## gallium arsenide (GaAs) (No. 216), ordered substitutional alloy with Be occupying 1/8 of the Ga sites, neutral Ga7BeAs8 cell of symmetry F-43m
DFT-r2SCAN results
remark: good to about 1 Å³
volume change per Be atom (from the pure host): -12.6 Å³